Simulation summary

Rb2MgSnCl6 (Fm-3m) by r2SCAN+rVV10 -> avg. Bader vol. (Rb) 30.6 Å3, avg. Bader vol. (Mg) 5.4 Å3, avg. Bader vol. (Sn) 20.4 Å3, avg. Bader vol. (Cl) 33.5 Å3
C₂H₈N₂ (No. 14) by r2SCAN+rVV10 -> avg. Bader vol. (C) 7.3 Å3, avg. Bader vol. (H) 4.8 Å3, avg. Bader vol. (N) 14.6 Å3
Zr₅GeSb₂ (No. 140) by r²SCAN -> avg. Bader vol. (Zr) 17.5 Å3, avg. Bader vol. (Ge) 22.2 Å3, avg. Bader vol. (Sb) 30.2 Å3
Nb2RhZn (Pmmm) by r²SCAN -> avg. Bader vol. (Nb) 14.8 Å3, avg. Bader vol. (Rh) 18.4 Å3, avg. Bader vol. (Zn) 14.6 Å3
Lu₃B₅O₁₂ (No. 53) by r²SCAN -> avg. Bader vol. (Lu) 11.3 Å3, avg. Bader vol. (B) 1.2 Å3, avg. Bader vol. (O) 11.7 Å3
Sn₂Ge₄Te₇ (No. 166) by r2SCAN+rVV10 -> avg. Bader vol. (Sn) 23.3 Å3, avg. Bader vol. (Ge) 21.0 Å3, avg. Bader vol. (Te) 34.8 Å3
sodium lithium niobium chloride NaLiNbCl₆ (No. 163) by r2SCAN+rVV10 -> avg. Bader vol. (Na) 9.2 Å3, avg. Bader vol. (Li) 3.5 Å3, avg. Bader vol. (Nb) 12.1 Å3, avg. Bader vol. (Cl) 30.6 Å3
yttrium indium telluride Y₃InTe₂ (No. 71) by r2SCAN+rVV10 -> avg. Bader vol. (Y) 17.6 Å3, avg. Bader vol. (In) 41.8 Å3, avg. Bader vol. (Te) 40.6 Å3